Calculated properties

Cu4BeZnGe2Se6Te2 (Pm, monoclinic) was studied in PET-OMat-S (machine-learned potential), where its enthalpy of formation equals -0.3 eV per atom.